{"compound": "[Bi(C5H7O2)(H2O)6]²⁺ complex in water", "system": "square antiprismatic, singlet, ligand bound by 2 carbonyl O; ligand, in any protonation state: acetylacetonate", "method": "ωB97M-V/SMD//B3LYP-D4 with no outer waters", "intrinsic atomic orbital charge on Bi [e]": 1.80, "intrinsic atomic orbital charge on the acetylacetonate ligand [e]": -0.49, "mean intrinsic atomic orbital charge per water ligand [e]": 0.11, "intrinsic atomic orbital charge on the most positive H [e]": 0.433}